First-principles data

Formula & System & Functional & Remark & ¹³⁹La isotropic hyperfine coupling constant [MHz] & ¹³⁹La dipolar hyperfine term A_dip (A∥ = A_iso + 2A_dip) [MHz] \\
\hline
hexagonal La2O3 & nearest-neighbor Si_La–V_O pair, charge 0, spin 1/2, on the O site with 4 La at a mean 2.39 Å, about Cs symmetry, nucleus: La with 6 O at 2.38 to 2.76 Å, with the most spin, mean of 2 alike & r²SCAN on HSE06 geometries & hardly checked against measurements for such a metal; this charge is never the stable one; the orbital term is left out, and may be large; the isotropic part lacks core polarization & 131 & 16.3 \\